At the PBEsol level, Sc3InAl2N6 in P3m1 (at 4 GPa) shows a calculated smallest direct gap of 1.302 eV.